{"formula": "CoZnGeO4", "sg": "Cmcm, No. 63", "xc": "r2SCAN+U", "c-axis electron effective mass [mₑ]": 0.27, "b-axis electron effective mass [mₑ]": 0.32, "electron effective mass along a [mₑ]": 0.35}
{"formula": "CsFe(CO3)2", "sg": "R-3", "xc": "r2SCAN+U", "m_e* in the ab plane [mₑ]": 5.0}